Calculated properties

With r2SCAN+rVV10, we obtain for C7H14BiNO2S2 (space group P2_1) a n(Bi 6p) per atom summed over filled states of 1.9, a band center ε_6p − E_VBM of occupied Bi states of -3.00 eV, a n(C 2p) per atom summed over filled states of 2.9, a band center ε_2p − E_VBM of occupied C states of -5.38 eV, a n(O 2p) per atom summed over filled states of 4.7 and a band center ε_2p − E_VBM of occupied O states of -3.64 eV.